Si(100)-(2×1), with one F on each dimer atom, etch step (*Si)2(*SiF)SiF + HF(g) → (*Si)(*SiF)SiF2 + *SiH (HF breaking the Si-Si back bond; biaxially strained by -2%), 1.14 nm² cell by r²SCAN+rVV10 → ZPE(TS) − ZPE(adsorbed reactant) -0.10 eV, zero-point energy difference, transition state minus isolated reactants -0.04 eV, ΔZPE_ads (before reaction) 0.06 eV, zero-point term in the energy of reaction, referenced to the separated reactants 0.03 eV